Simulation summary

Formula, Symmetry, Method, Average bond length from Fe to its 7 closest atoms [Å], Average bond length from Cu to its 7 closest atoms [Å]
Ba2Fe3CuGa10, No. 8, PBEsol, 2.435, 2.496